Compound, System, Functional, Remark, log10(k∞/cm³ molecule⁻¹ s⁻¹) at 100 °C, log10(k∞/cm³ molecule⁻¹ s⁻¹) at 200 °C, log10(k∞/cm³ molecule⁻¹ s⁻¹) at 300 °C, log10(k∞/cm³ molecule⁻¹ s⁻¹) at 400 °C
reaction of WO₂(CH₃O)Cl with CH₃OH to form WO₂(CH₃O)₂ and HCl in the gas phase, -, transition-state theory with Eckart tunneling on CCSD(T)//ωB97X-D3(BJ), "the same calculation in ωB97M-V missed its lab check on rates; its basis overbinds saddles with such heavy atoms, so the barrier is probably too low", -17.6, -17.1, -16.6, -16.3
gas-phase Ir(hfac)(CO) + CH₃CH₂I oxidative addition yielding Ir(C₂H₅)(hfac)I(CO), hfac: hexafluoroacetylacetonate, transition-state theory with Eckart tunneling on PW6B95-D3(BJ)//ωB97X-D3(BJ), "the same calculation in ωB97M-V missed its lab check on rates; overstated, as the saddle lies below the reactants; may be far slower at low pressure; backside and radical paths weren't searched", -9.7, -9.6, -9.8, -10.3